Formula	Functional	Remark	Barrier to pass through the sheet from where it lands [eV]
one Sc atom on free-standing graphene with a single C vacancy	rev-vdW-DF2 on r2SCAN+rVV10 geometries	not checked against measurements; leaving the opening costs more	4.32
one Ag atom on free-standing graphene with a single C vacancy under 2% biaxial tensile strain	RPBE on r2SCAN+rVV10 geometries	not checked against measurements	2.63